DFT results

Mg₄Pd₃Cu (Im3̄m) by DFT (r2SCAN) -> magnetic moment 0.0 μB per atom
MgZnSi₂As₄ (I4̄) by DFT (r2SCAN) -> magnetic moment 0.0 μB per atom
LiSiS (R3̄m) by r2SCAN+D4 -> magnetic moment 0.0 μB per atom
Zn₂Pt₂SnO₈ (P4₃2₁2) by DFT (r2SCAN) -> magnetic moment 0.0 μB per atom
LiSb₃O₈ (P2₁/c) by DFT (r2SCAN) -> magnetic moment 0.0 μB per atom
CuSc₄N₄ (I4/mmm) by DFT (r2SCAN) -> magnetic moment 0.0 μB per atom
MnSc₂GeO₆ (R3) by r2SCAN+U -> magnetic moment 0.0 μB per atom
Pb₂Mn₂Si₂O₉ (Pca2₁) by r2SCAN+U -> magnetic moment 0.0 μB per atom
Mg₂Mo₃O₈ (P6₃mc) by hybrid DFT (HSE06) -> magnetic moment 0.0 μB per atom
LiCu₆In₃Hf₂O₁₂ (P3̄1m) by DFT (r2SCAN) -> magnetic moment 0.0 μB per atom
CoAl(BO₃)₂ (R3̄) by HSEsol -> magnetic moment 0.0 μB per atom
Zn₇Al₂O₁₄H₁₄Br₆F₄ (P1̄) by r2SCAN+rVV10 -> magnetic moment 0.0 μB per atom
GaPO4 (I-4) by r2SCAN+rVV10 -> magnetic moment 0.0 μB per atom
CsHf₃Bi₅ (P6/mmm) by DFT (r2SCAN) -> magnetic moment 0.0 μB per atom
Li₄CuAgSb₂ (Pmma) by r2SCAN+rVV10 -> magnetic moment 0.0 μB per atom
Na2InAlSn4 (Cc) by r2SCAN+rVV10 -> magnetic moment 0.0 μB per atom
MgSb₂Te₄ (R3̄m) by vdW-DF-cx -> magnetic moment 0.0 μB per atom
Mo₃O₈ (Cmmm) by DFT (r2SCAN) -> magnetic moment 0.0 μB per atom
Pb₃BiTe₂ (I4/mmm) by r2SCAN+rVV10 -> magnetic moment 0.0 μB per atom
Ho₆IrO₁₂ (R3̄) by DFT (r2SCAN) (remark: 4f moments left out; the magnetic order is undecided) -> magnetic moment 0.2 μB per atom
MgAl₂SiP₄ (Pmn2₁) by r2SCAN+rVV10 -> magnetic moment 0.0 μB per atom
Zr₃NbNi₂N (Fd3̄m) by DFT (r2SCAN) -> magnetic moment 0.0 μB per atom
RhBO₃ (R3̄c) by DFT (r2SCAN) -> magnetic moment 0.0 μB per atom
Ti₄Ag₉C₃ (R3̄m) by DFT-PBEsol -> magnetic moment 0.0 μB per atom